## monoclinic (P21/c) HfO2 with Al on 6.25% of the cation sites and compensating vacancies on 1.56% of the O sites, with the dopants filling adjacent cation planes in turn, normal to the polar phase's b axis, stress-free, Hf30Al2O63 cell
HSE06 hybrid DFT results
remark: not checked against measurements
smallest of the three pseudocubic lattice parameters: 5.112 Å
middle pseudocubic lattice parameter: 5.150 Å
longest pseudocubic lattice parameter: 5.306 Å

## gadolinium–titanium co-doped tetragonal Hf0.5Zr0.5O2 (P42/nmc), on 6.25% and 3.12% of cation sites respectively, with 1.56% of O sites vacant as compensation, cell and ions relaxed to zero stress, single Zr15Hf14Gd2TiO63 SQS cell
DFT (PBEsol) results
remark: not checked against measurements
smallest of the three pseudocubic lattice parameters: 5.080 Å
middle pseudocubic lattice parameter: 5.081 Å
longest pseudocubic lattice parameter: 5.150 Å